First-principles data

Calculations on Ca diffusing by the vacancy mechanism in titanium monosilicide (space group Pnma) (replacing silicon, paired with a silicon vacancy, with b < c < a) with optB86b-vdW on r²SCAN geometries (remark: not checked against measurements; the host rearranges differently round the pair and the lone vacancy; in the lowest pair an atom of Ti has filled the Si vacancy and left its own site empty) yield a solute–vacancy binding energy (positive = attractive) of 1.75 eV.

Calculations on Ca diffusing by the vacancy mechanism in hafnium(III) nitride (space group Fm-3m) (occupying the Hf lattice site, associated with a missing Hf atom) with optB86b-vdW on r²SCAN geometries (remark: not checked against measurements) yield a solute–vacancy binding energy (positive = attractive) of 0.03 eV.

With PBEsol on r²SCAN geometries, we obtain for Sb diffusing by the vacancy mechanism in tungsten monocarbide (space group P-6m2) (occupying the W lattice site, associated with a missing W atom) (remark: not checked against measurements) a solute–vacancy binding energy (positive = attractive) of 0.74 eV.

Calculations on Ru diffusing by the vacancy mechanism in Ni2Al3 (space group P-3m1) (occupying the Ni lattice site, associated with a missing Ni atom) with PBEsol on r²SCAN geometries (remark: not checked against measurements) yield a solute–vacancy binding energy (positive = attractive) of 0.10 eV.

Calculations on Pd diffusing by the vacancy mechanism in IrAl (space group Pm-3m) (occupying the Al lattice site, associated with a missing Al atom) with r²SCAN (remark: not checked against measurements; the ideal crystal is unstable in this method; may not be converged with the cell's size) yield a solute–vacancy binding energy (positive = attractive) of -0.33 eV.

Calculations on In diffusing by the vacancy mechanism in dinickel silicide (space group Pnma) (replacing nickel, paired with a nickel vacancy, b the shortest and c the longest axis) with r²SCAN (remark: not checked against measurements) yield a solute–vacancy binding energy (positive = attractive) of 0.43 eV.

With r²SCAN, we obtain for Ca diffusing by the vacancy mechanism in tantalum(III) nitride (space group P-6m2) (occupying the Ta lattice site, associated with a missing Ta atom) (remark: not checked against measurements; a structure wasn't relaxed in its final electronic state) a solute–vacancy binding energy (positive = attractive) of 0.99 eV.

Calculations on Mg diffusing by the vacancy mechanism in molybdenum monocarbide (space group P-6m2) (occupying the Mo lattice site, associated with a missing Mo atom) with RPBE on r²SCAN geometries (remark: not checked against measurements) yield a solute–vacancy binding energy (positive = attractive) of 0.57 eV.